Calculated properties

Formula & Space group & Case & Method & Remark & Result \\
\hline
Ni3Ga2Al & P-3m1 & Zn substituting for Ga, 1 in 12 & DFT-HSE06 & - & substitutional energy 0.33 eV \\
RbBiH & P-1 & - & DFT-PBEsol & - & atomic volume 31.8 A^3/atom \\
TaRhNi$_{4}$ & F$\bar{4}$3m, no. 216 & neutral vacant Rh site, simulation box of 24 atoms & DFT-HSE06 & - & average DOS within approximately ±0.4 eV of the Fermi level 0.594 states/eV per atom \\
CaV$_{3}$Sb$_{4}$ & Fmmm, no. 69 & substitutional Sn impurity at the Sb site (6-fold site), sublattice concentration 1/16 & DFT-PBEsol & - & average DOS within approximately ±0.4 eV of the Fermi level 0.724 states/eV per atom \\
Zn$_{3}$AsCl$_{3}$ & Pm, no. 6 & substitutional Sn impurity at the As site, sublattice concentration 1/4 & DFT-PBEsol & doubtful & total magnetization of the cell 0.333 Bohr magnetons; max. atomic spin moment m$_{s}$ 0.046 Bohr magnetons \\
Mg$_{6}$SSe$_{5}$ & C2/m, no. 12 & substitutional Sb impurity at the S site, sublattice concentration 1/4 & PBEsol+D3 & doubtful & total magnetization of the cell 0.292 Bohr magnetons; max. atomic spin moment m$_{s}$ 0.115 Bohr magnetons \\
LaYRu$_{4}$ & F$\bar{4}$3m, no. 216 & neutral vacant Y site, simulation box of 24 atoms & DFT-HSE06 & - & average DOS within approximately ±0.4 eV of the Fermi level 0.873 states/eV per atom \\
cubic antiperovskite Sr$_{3}$NBi & - & substitutional Ge impurity at the N site, sublattice concentration 1/7 & DFT-PBEsol & doubtful & total magnetization of the cell 0.185 Bohr magnetons; max. atomic spin moment m$_{s}$ 0.059 Bohr magnetons \\
TiSn$_{3}$O$_{8}$ & Immm, no. 71 & - & rigid-ion Morse (force field) & - & atomic volume 11.6 A^3/atom \\
RuCuAl4 & - & (100) film, about 12 Å thick, with Ga for the outermost Al & DFT-PBEsol & - & average DOS within approximately ±0.2 eV of the Fermi level 0.417 states/eV per atom \\
Sr$_{3}$Pd$_{6}$Bi$_{2}$Sb & P$\bar{3}$m1, no. 164 & - & DFT-r2SCAN & - & average DOS within approximately ±0.4 eV of the Fermi level 0.319 states/eV per atom \\
Cd$_{5}$Zn$_{3}$Se$_{2}$Te$_{6}$ & R3m, no. 160 & neutral vacant Cd site (site 1 of 5), simulation box of 48 atoms & DFT-r2SCAN & - & mean outward relaxation of the nearest neighbours around the defect -0.315 Å; maximum displacement of a host atom from its unrelaxed position 0.327 Å \\
chalcopyrite ZnSiP$_{2}$ & I$\bar{4}$2d, no. 122 & substitutional Co impurity at the Zn site, sublattice concentration 1/8 & BEEF-vdW & - & substitutional energy 1.03 eV \\
W$_{2}$Ru$_{5}$Co & Amm2, no. 38 & - & rSCAN & - & average DOS within approximately ±0.4 eV of the Fermi level 0.882 states/eV per atom \\
MgSnCoF$_{6}$(11$\bar{2}$0) surface & P312, no. 149 & 8.0 Å thick layer & HISS & - & magnetization M 0.33 Bohr magnetons per atom \\
Sc$_{3}$NiZn$_{2}$ & P2/m, no. 10 & - & DFT-r2SCAN & - & compression modulus 91 GPa \\